Simulation summary

| Compound | Space group | Functional | Theoretical band gap with spin-orbit coupling [eV] |
|---|---|---|---|
| LiPd2Au5 | I4/mmm, No. 139 | r2SCAN | 0.00 |
| ordered Ba0.5Sr2.5Bi2 | C2/m, No. 12 | HSE06 | 0.07 |
| Au4GaGe | P2/m, No. 10 | r2SCAN | 0.00 |
| La2MgPt3Sn4 | P-4m2, No. 115 | r2SCAN | 0.00 |
| Y6AsTe3Se2 | C2/m, No. 12 | r2SCAN+rVV10 | 0.00 |
| SrCu2Sn | R-3m, No. 166 | r2SCAN | 0.00 |
| Ba4SnTeBr2 | P2/m, No. 10 | HSE06 | 0.00 |
| ordered ScSb0.2As0.8 | I4/m, No. 87 | r2SCAN | 0.00 |
| Cs4SrPb3F12 | Im-3m, No. 229 | HSE06 | 3.68 |
| Ir2AgZn3 | Cmmm | r2SCAN | 0.00 |
| Rb4AgU3S8 | R-3m, No. 166 | r2SCAN+rVV10 | 0.00 |
| BiHfS3 | Pnma, No. 62 | HSE06 | 0.00 |
| NiAlSn | F-43m, No. 216 | r2SCAN | 0.00 |
| Ta6PtSn | Pm-3 | r2SCAN | 0.00 |
| HfTiMoRh | P4mm, No. 99 | r2SCAN | 0.00 |
| BiRh2Te2 | P63/mmc, No. 194 | HSE06 | 0.00 |
| La2Ni4CuSn3 | P-4m2, No. 115 | r2SCAN | 0.00 |
| CaLa5Sb6 | C2/m, No. 12 | r2SCAN+rVV10 | 0.00 |
| Cu6MnTaSe8 | F-43m, No. 216 | HSE06 | 0.53 |
| CaMg6ZnO8 | P4/mmm, No. 123 | HSE06 | 4.53 |
| La6Co2Sn | C2/m, No. 12 | r2SCAN | 0.00 |
| KLaAu2Bi2 | P-3m1 | HSE06 | 0.00 |
| Ca2HgPb | Fm-3m, No. 225 | HSE06 | 0.11 |
| La8Co2Ir | C2/m, No. 12 | r2SCAN | 0.00 |